Calculated properties

ordered Hf<sub>0.5</sub>Ti<sub>0.5</sub>S<sub>2</sub> (C2/m, #12), sheet, 3-layer-thick film
functional: DFT-LDA
ionisation energy: 6.2 eV